When a Ni substitutional (NiC) in diamond (carbon) (charge -1, spin 3/2, about Td symmetry, nucleus: C with 4 C at 1.50 to 1.55 Å, 2.56 Å from the atom with the most spin, mean of 12 alike) is calculated with DD-PBE0 on HSE06 geometries, the ¹³C isotropic hyperfine parameter a_iso is -1.21 MHz, the ¹³C anisotropic hyperfine parameter b (A∥ = a + 2b) is 0.86 MHz and the Voronoi spin population of the atom is 0.011 electrons. We ran DD-PBE0 on HSE06 geometries on Ag on Si's site in 4H-SiC in P63mc (4H polytype, charge 0, spin 3/2, on the hexagonal site of Si, about C3v symmetry, nucleus: C with 4 Si at 1.88 Å, 4.77 Å from the atom with the most spin, mean of 6 alike) and found that its ¹³C isotropic hyperfine parameter a_iso is 4.09 MHz, its ¹³C anisotropic hyperfine parameter b (A∥ = a + 2b) is 1.23 MHz and its Voronoi spin population of the atom is 0.033 electrons. When a C–Lu defect pair (CO–LuHf) in baddeleyite-type hafnium(IV) oxide (charge 0, spin 1/2, on the O site with 3 Hf at a mean 2.08 Å, about C1 symmetry, nucleus: C with 1 O at 1.47 Å and 2 Hf at 2.14 to 2.22 Å, part of the defect and with the most spin) is calculated with DFT-HSE06, the ¹³C isotropic hyperfine parameter a_iso is 81.9 MHz, the ¹³C anisotropic hyperfine parameter b (A∥ = a + 2b) is 64.7 MHz, the Voronoi spin population of the atom is 0.723 electrons, the local s-channel spin population (PAW-sphere projection) is 0.024 electrons and the local p-channel spin population (PAW-sphere projection) is 0.348 electrons. When a C–C defect pair (CB–CB) in c-boron nitride (charge +1, spin 1/2, about Cs symmetry, nucleus: C with 3 N at 1.45 Å, part of the defect and with the most spin) is calculated with DFT-HSE06, the ¹³C isotropic hyperfine parameter a_iso is 220 MHz, the ¹³C anisotropic hyperfine parameter b (A∥ = a + 2b) is 78.3 MHz, the Voronoi spin population of the atom is 0.609 electrons, the local s-channel spin population (PAW-sphere projection) is 0.043 electrons and the local p-channel spin population (PAW-sphere projection) is 0.410 electrons.